First-principles data

Y$_{3}$TaPt$_{12}$ (P4/mmm), neutral vacant Y site (site 1 of 2), 32-atom cell, μ$_{i}$ = μ$_{i}$(pure element) / r2SCAN+SOC (remark: doubtful: it includes the strain energy of another functional's geometry) / formation energy 5.84 eV
Ni$_{3}$In (P6$_{3}$/mmc), Pd-for-In substitution, sublattice concentration 1/6 / DFT (r2SCAN) / density of states within about 0.4 eV of the Fermi level 0.930 states/eV per atom / spin polarisation near the Fermi level -51.37 % / net spin moment of the cell 7.1 μB / largest spin moment on one atom 0.481 μB
Cr3Pt5 (Cmmm) / PET-OMat-S (machine-learned potential) / volume 14.8 Å³/atom
VCo$_{2}$Si$_{3}$ (11$\bar{2}$0) (R3m), thickness t = 5.6 Å / PET-OMat-S (machine-learned potential) / surface energy 2.04 J/m2